DFT results

β-trisilicon tetranitride (P6$_{3}$/m, #176), O$_\text{N}$–P$_\text{Si}$ pair, charge +1, spin 1/2, on the N site with 3 Si at a mean 1.73 Å, about Cs symmetry, nucleus: N with 1 P at 1.65 Å and 2 Si at 1.78 Å, 1.65 Å from the atom with the most spin
functional: DD-PBE0 on HSE06 geometries
remark: this charge is never the stable one
a$_{iso}$(¹⁴N): 7.50 MHz
dipolar hyperfine coupling T of ¹⁴N (A∥ = A$_{iso}$ + 2T): 7.78 MHz
¹⁴N nuclear quadrupole coupling constant: -2.37 MHz
N↑ − N↓ in the atom's Voronoi cell: 0.132 electrons